Simulation summary

compound & space group & method & result \\
\hline
tetragonal SrMnGaP & P4/nmm & r2SCAN+rVV10 & mean Bader charge (Sr) 1.37 e; mean Bader charge (Mn) 0.74 e; mean Bader charge (Ga) -0.52 e; mean Bader charge (P) -1.58 e \\
CaCo2SiC & Cmcm & r²SCAN & formation energy -0.3 eV per atom \\
tetragonal Ba2ScO3Cl & P4/nmm & r²SCAN & mean Bader basin volume (Ba) 23.8 Å³; mean Bader basin volume (Sc) 8.8 Å³; mean Bader basin volume (O) 15.2 Å³; mean Bader basin volume (Cl) 29.4 Å³ \\
monoclinic PdSiP & C2/m & r²SCAN & interband ε2 (0.5 eV) 5.4; interband ε2 (0.75 eV) 7.0; interband ε2 (1 eV) 8.3; interband ε2 (1.25 eV) 10; interband ε2 (1.5 eV) 14; interband ε2 (2 eV) 15 \\